DFT results

With DFT-PBEsol, we obtain for vacancy-compensated Sc-doped Pca2₁ ZrO2, Sc on 12.5% of cation sites and vacancies on 3.12% of O sites (biaxially strained (0%) (001) film, single Zr28Sc4O62 SQS, coherent polarization reversal, O-crossing path through Pbcm (cation planes traversed)) (remark: not checked against measurements) a polarization switching barrier of 167.0 meV per formula unit, an energy of the switched state referenced to the as-built state, dopants staying on the same sites of 12.6 meV per formula unit and a Ps = ΔP/2 along the c axis of 73.8 μC/cm2.

Calculations on polar orthorhombic (Pca21) Hf0.5Zr0.5O2 with Ba on 3.12% of the cation sites and compensating vacancies on 1.56% of the O sites ((001) film at -1% biaxial strain, one quasi-random Zr16Hf15BaO63 cell, uniform polarization reversal with the polar and spacer layers swapping roles) with DFT (LDA) (remark: not checked against measurements) yield a polarization switching barrier of 67.9 meV per formula unit, an energy of the switched state referenced to the as-built state, dopants staying on the same sites of 34.0 meV per formula unit and a Ps = ΔP/2 along the c axis of 54.4 μC/cm2.

Calculations on polar orthorhombic (Pca21) ZrO2 ((101) film at 0% biaxial strain, lowest unconstrained path found for polarization reversal in 32 formula units) with DFT (r2SCAN) (remark: not checked against measurements; its saddle is one of uniform reversal) yield a polarization switching barrier of 42.0 meV per formula unit.

Calculations on the polar Pca2₁ phase of ZrO2 with 3.12 cat.% Ba and 6.25 cat.% Nb (unstressed, a single quasi-random Zr29Nb2BaO64 supercell, uniform P reversal in which polar and spacer layers trade places) with DFT (r2SCAN) (remark: not checked against measurements) yield a polarization switching barrier of 31.0 meV per formula unit, an energy of the switched state referenced to the as-built state, dopants staying on the same sites of -1.3 meV per formula unit and a Ps = ΔP/2 along the c axis of 50.8 μC/cm2.